DFT results

Within r2SCAN+rVV10//rev-vdW-DF2, CH₃CH₂OH* on Mo(110) at an EtCp precoverage of 2.3 nm⁻² (1.75 nm² cell) (remark: the same calculation in rev-vdW-DF2 missed its lab check on clean surfaces) is found to have a binding energy to the surface (negative if bound) of -0.55 eV.